First-principles data

MS-PBEl gives a 2D form of monoclinic Mo2ReS5Te (Cm) (2-layer) (remark: doubtful) an E_vac − EF of 4.51 eV.

r²SCAN gives tetragonal Rb2NaZrOF5 (I4mm) (remark: doubtful) a mh* (harmonic average over directions) of 3.775 mₑ.

HSE gives the (11-20) surface of Ta3Cu2Al3 (P3m1) (8.7 Å film) (remark: doubtful: it includes the strain energy of another functional's geometry) a surface energy of 1.77 J/m².

TASK predicts that rhombohedral ThOI2 (R3m) has a calculated electronic band gap of 2.52 eV.

PET-MAD-S 1.6 (machine-learned potential) gives L12 TaRh3 (Pm-3m) an enthalpy of formation of -0.65 eV atom⁻¹.

r²SCAN gives tetragonal Hg2SeTe (P-4m2) a unit-cell parameter a of 4.527 Å and a c of 12.67 Å.

HSE predicts that orthorhombic LuScFe4C4 (F222) has an atomic volume of 10.3 Å^3/atom.

MACE-MPA-0 (machine-learned potential) gives phosphorus replacing nitrogen (P_N) (site 1 of 3) in rhombohedral Hf6CN5 (R-3) (1 out of 20) a substitution energy E_sub of 3.02 eV.

GGA-PBEsol predicts that rhombohedral Hf3O (R-3c) has an enthalpy of formation of -1.47 eV atom⁻¹.

vdW-DF predicts that the (110) surface of Ta3WMo2 (P4/mmm) (9.0 Å film) has a density of states N(E) averaged over approximately EF ± 0.2 eV of 0.860 states/eV per atom.

r²SCAN predicts that platinum replacing gold (Pt_Au) (site 2 of 2) in monoclinic Au3O4 (P21/c) (1 out of 12) has a density of states N(E) averaged over approximately EF ± 0.4 eV of 0.336 states/eV per atom.

BLYP predicts that the (100) surface of monoclinic Pd8Au2Te (C2/m) (13.7 Å thin film) (remark: doubtful: it includes the strain energy of another functional's geometry) has a surface energy of 0.99 J/m².

HSE predicts that hexagonal Sr3Pt (P6322) has an arithmetic mean of the Voigt and Reuss shear moduli of 11.80 GPa, a Young's modulus (Voigt–Reuss–Hill average) of 29.65 GPa, a C11 of 34.06 GPa, a C12 of 12.58 GPa, a C13 of 12.59 GPa and a C33 of 39.85 GPa.

GGA-PBEsol predicts that orthorhombic MnRh6Al5 (Cmmm) (remark: without LO-TO splitting) has a highest phonon wavenumber at q = 0 (without LO–TO splitting) of 396 cm-1.

MS0 gives the (001) surface of monoclinic In2PSb (P21/m) (10.8 Å thin film) an E_vac − EF of 4.11 eV.

r²SCAN gives a neutral gallium-site vacancy (V_Ga) in orthorhombic Nb3GaC (Cmcm) (30-site supercell) a density of states N(E) averaged over approximately EF ± 0.4 eV of 0.511 states/eV per atom.